First-principles data

Formula & Symmetry & Case & Theory & Remark & Magnetic moment per atom [μB/atom] \\
\hline
Co1 Cu8 & I4/mmm & constrained to the Cu8Al lattice & DFT (PBEsol) & - & 0.13 \\
Ba1 Ge1 Mn1 & P4/nmm & - & DFT (PBEsol) & - & 0.76 \\
manganese disulfide & R-3m & +3.6% biaxial strain in (0001), no Poisson relaxation & r2SCAN meta-GGA & - & 1.00 \\
V2Co3 & I4/mmm & - & r2SCAN meta-GGA & doubtful & 0.40 \\
F6 Ga1 In1 Mn1 & P312 & (0001) plane strained biaxially by -3% & r2SCAN meta-GGA & - & 0.56 \\
Hg1 Mg3 Mn2 Te6 & P3m1 & - & HSE06 hybrid DFT & not the ground state & 0.83 \\
Mn2Co3Al & Cmmm & +2.25% biaxial strain in the (100) plane, other dimensions held & DFT (PBEsol) & - & 1.34 \\
Al1 Ba2 O6 Ru1 & Fm-3m & +4.5% [110]/[001] shear strain & v2-sregTM & not the ground state & 0.30 \\
Au6 Mo1 Zn1 & P4/mmm & - & DFT-LDA & doubtful: a missing or small moment may come from starting with too little spin, or none & 0.00 \\
Co2 In3 Ni1 & P4/mmm & - & DFT (PBEsol) & - & 0.20 \\
Al2 Co2 Pb1 Si1 & Imma & - & DFT-LDA & - & 0.11 \\
Cs1 F6 Fe1 & R-3m & - & PBEsol+SOC & - & 0.37 \\
Al1 Cr1 & Cmcm & - & PBEsol+SOC & - & 0.31 \\
Mn3 Nb2 Sc1 & P4/mmm & at 4 GPa & DFT-LDA & doubtful: the result may owe much to the strain of another method's geometry & 0.28 \\
Co1 Li2 S4 Sn1 & I-42m & - & r2SCAN+rVV10 & - & 0.38 \\
Mn2AlSi & Immm & - & DFT-LDA & - & 0.92 \\